Sc3HfC2S2 in P3m1, (11-20) surface, 6.8 Å film by HISS => density of states within about 0.2 eV of the Fermi level 0.212 states/eV per atom
V₂Al₃ in P4₁32, no. 213 by PET-OMat-S (machine-learned potential) => formation energy -0.2 eV per atom
Co₂Pt₃Ni₄ in C2/m, no. 12, Mn_Pt (next to 3 Co, 7 Ni and 2 Pt), 1 in every 12 substituted by r2SCAN => lattice constant a 11.02 Å, lattice constant b 3.590 Å, lattice constant c 5.891 Å, mean distance from the doped site to its 12 nearest neighbours 2.589 Å, change in volume per atom -0.372 %
InAu₂Sb in P4/mmm, no. 123, (110) face, 11.2 Å thick by PBEsol (remark: doubtful: this method may have relaxed the cell to another structure than the given one) => work function 4.3 eV
AuAg₅In₂ in Pbam, no. 55, In_Ag⁰ (site 2 of 3), 32 atoms per supercell by mBEEF => density of states within about 0.4 eV of the Fermi level 0.283 states/eV per atom
RuInI₆ in C2, no. 5, 2D sheet, 2L by BEEF-vdW => calculated band gap 0.0 eV
delafossite CuGaO₂ in R-3m, no. 166, Mo_Ga, dopant: Mo, 14.3% by GAM => net spin moment of the cell 3 μB, largest spin moment on one atom 2.570 μB
Nb₂C in P-3m1, no. 164, Sb_Nb, 1 in every 18 substituted by rev-vdW-DF2 => density of states within about 0.4 eV of the Fermi level 0.440 states/eV per atom
ZrNb₂MoN₄ in P3m1, no. 156 by LDA => density of states within about 0.4 eV of the Fermi level 0.373 states/eV per atom
Li4Sr3Ge2N6 in C2/m, neutral Ge vacancy, 45-atom cell by rev-vdW-DF2 (remark: doubtful: the moment doesn't fit the electron count, so bands are partly filled on this k-mesh) => calculated widest gap near the Fermi level 1.527 eV, calculated gap between filled and empty levels 0.000 eV
Na3Ba3PBi2 in P-62m by HSE06 => formation energy -0.9 eV per atom
LiCaCoH6, (110) film, about 9 Å thick, with Br for the outermost H by vdW-DF2 (remark: doubtful) => spin polarisation near the Fermi level 27.06 %, largest spin moment on one atom 0.570 μB